First-principles data

ordered In0.75Ga0.25Te0.25Se0.75 [P3m1], at 0.5 GPa
functional: PBE+D3(BJ)
min. optical phonon freq. at Γ (imag. as negative): 16.17 1/cm

InSc2BN4 [Cm]
functional: PBEsol
min. optical phonon freq. at Γ (imag. as negative): -459.7 1/cm

SnWO5 [Cc]
functional: PBEsol
min. optical phonon freq. at Γ (imag. as negative): 92.64 1/cm

half-Heusler ScPdSb, +2.25% biaxial strain in the (110) plane
functional: PBEsol
min. optical phonon freq. at Γ (imag. as negative): 160.0 1/cm

SrIn2Si2 (strontium indium silicide) [I4/mmm]
functional: PET-OMat-S (machine-learned potential)
min. optical phonon freq. at Γ (imag. as negative): 63.99 1/cm

ordered Ge0.25Si0.75 [P3m1], on the lattice of SnSi3
functional: PBEsol
min. optical phonon freq. at Γ (imag. as negative): 65.61 1/cm

wurtzite AlN [P63mc], +1.5% biaxial strain in the (0001) plane
functional: r²SCAN+D3(BJ)
min. optical phonon freq. at Γ (imag. as negative): 254.8 1/cm
mean clamped-ion dielectric constant: 4.220
orientationally averaged refractive index in the long-wavelength limit: 2.054
birefringence Δn (ne − no): 0.040
measured: unstrained AlN (P63mc): electronic permittivity = 4.6, refractive index = 2.15 (at 413.3 nm)

ordered In0.5Ga0.5P0.5Sb0.5 [P3m1], +2.4% biaxial strain in the (0001) plane
functional: LDA
min. optical phonon freq. at Γ (imag. as negative): 43.55 1/cm

ordered Mg0.5Zn0.5S0.5Se0.5 [P3m1]
functional: vdW-DF-cx
min. optical phonon freq. at Γ (imag. as negative): 71.87 1/cm

ordered Ga0.5Al0.5As0.5Sb0.5 [R3m], at 3 GPa
functional: PBE
min. optical phonon freq. at Γ (imag. as negative): 51.09 1/cm

intermetallic LaAl4 [I4/mmm]
functional: PBEsol
min. optical phonon freq. at Γ (imag. as negative): 117.1 1/cm

BaAg2Se2 (barium silver selenide) [I4/mmm], +2% biaxial strain in the (001) plane
functional: SevenNet-0 (machine-learned potential)
min. optical phonon freq. at Γ (imag. as negative): 39.17 1/cm